Simulation summary

thermal ALD of CoAl on Al/Co-terminated CoAl(110) from CoH(PF3)4, then AlCl3, then H2 (doses: 10 Pa for 2 s then 100 Pa for 10 s then 100 Pa for 10 s, with 5 s purges) was studied in a mean-field microkinetic model on optB88-vdW//rev-vdW-DF2 (worse than guessing on published processes) (remark: this model missed its lab check; growth from the precursor alone may be false; no growth of CoAl, with solid Co2P favoured; that may be false, as this functional puts deposition too far uphill; not yet steady), where its net Al growth per cycle (200 °C) equals 0.00 atoms/nm², its net Co growth per cycle (200 °C) equals 0.0094 atoms/nm², its net Al growth per cycle (300 °C) equals 0.00 atoms/nm² and its net Co growth per cycle (300 °C) equals 0.037 atoms/nm². thermal ALD of RhAl on Al/Rh-terminated RhAl(110) using RhH(PF₃)₄, AlCl₃ and H₂ in sequence (doses: 10 Pa for 2 s then 100 Pa for 10 s then 100 Pa for 10 s, with 5 s purges) was studied in a mean-field microkinetic model on r²SCAN+rVV10//rev-vdW-DF2 (worse than guessing on published processes) (remark: this model missed its lab check; growth from the precursor alone may be false; no growth of RhAl, with solid Rh2P favoured; that may be false, as this functional puts deposition too far uphill; not yet steady), where its net Al growth per cycle (100 °C) equals 0.00 atoms/nm² and its net Rh growth per cycle (100 °C) equals 0.092 atoms/nm². Within a mean-field microkinetic model on rev-vdW-DF2 (worse than guessing on published processes), thermal ABC-type ALD of NiAl (A = Ni(PF$_3$)$_4$, B = AlI$_3$, C = H$_2$) on Al/Ni-terminated NiAl(110) (doses: 10 Pa for 2 s then 100 Pa for 10 s then 100 Pa for 10 s, with 5 s purges) (remark: this model missed its lab check; no growth of NiAl; that may be false, as this functional puts deposition too far uphill) is found to have a net Al growth per cycle (100 °C) of 0.00 atoms/nm², a net Ni growth per cycle (100 °C) of 0.00 atoms/nm², a net Al growth per cycle (200 °C) of 0.00 atoms/nm², a net Ni growth per cycle (200 °C) of 0.00 atoms/nm², a net Al growth per cycle (300 °C) of 0.00 atoms/nm² and a net Ni growth per cycle (300 °C) of 0.00 atoms/nm². thermal ALD of RuAl on Al-terminated RuAl(100) from [RuCl2(CO)3]2, then AlH(CH3)2 (doses: 10 Pa for 2 s then 100 Pa for 10 s, with 5 s purges) was studied in a mean-field microkinetic model on r²SCAN+rVV10//rev-vdW-DF2 (worse than guessing on published processes) (remark: this model missed its lab check; growth from the precursor alone may be false; the model has no sink for the precursor's carbon, so any that stays limits growth; some by-products' volatility is assumed; no growth of RuAl, with solid C favoured; that may be false, as this functional puts deposition too far uphill; the co-reactant alone keeps depositing its own metal; not yet steady), where its net Al growth per cycle (300 °C) equals 0.24 atoms/nm² and its net Ru growth per cycle (300 °C) equals 0.00 atoms/nm².